Simulation summary

crystal & symmetry & case & theory & remark & result & measured \\
\hline
La$_2$Lu$_2$N$_3$F$_3$ & Pm, No. 6 & +1% biaxial strain parallel to (001) & DFT (PBEsol) & - & hole mass (harmonic mean over directions) 1.173 m_e; energy relative to the unstrained cell 1.383 meV/atom; mean in-plane stress, positive in tension 1.631 GPa & - \\
Ti$_2$N$_2$O & Cmc2$_1$, No. 36 & - & LDA+U & doubtful & hole mass (harmonic mean over directions) 2.141 m_e & - \\
CdHgZn$_3$S$_5$ & R3m, No. 160 & +1.6% biaxial strain parallel to (0001) & WC & - & hole mass (harmonic mean over directions) 0.343 m_e; energy relative to the unstrained cell 3.752 meV/atom; mean in-plane stress, positive in tension 1.703 GPa & - \\
In$_2$SeS & P$\bar{6}$m2, No. 187 & - & PBE+D3 & - & hole mass (harmonic mean over directions) 0.142 m_e; shear modulus (Hill average) 15.01 GPa; Young's modulus (Hill average) 38.64 GPa; elastic constant C11 67.12 GPa; elastic constant C12 22.87 GPa & - \\
LaScHf$_2$O$_7$ & C2/c, No. 15 & C2 atomic arrangement with 33% mixed pairs & DFT (r2SCAN) & doubtful & hole mass (harmonic mean over directions) 1.971 m_e & - \\
PbZnSeTe & R3m, No. 160 & - & DFT (LDA) & doubtful & hole mass (harmonic mean over directions) 0.454 m_e & - \\
HgTe & P3221 & - & DFT (r2SCAN) & - & hole mass (harmonic mean over directions) 0.660 m_e; shear modulus (Hill average) 9.83 GPa; Young's modulus (Hill average) 23.87 GPa; elastic constant C11 25.36 GPa; elastic constant C12 3.10 GPa & HgTe (F-43m): shear modulus 14.6 GPa (290 K, Hill average from single-crystal stiffnesses), Young's modulus 39.4 GPa (290 K, Hill average from single-crystal stiffnesses); HgTe (zincblende, F-43m): hole mass 0.4 m_e \\
Pb$_5$Se$_4$Te & C2/m, No. 12 & under 0.5 GPa pressure & DFT (PBEsol) & doubtful: the gap is so narrow that the bands may be inverted & hole mass (harmonic mean over directions) 0.094 m_e & - \\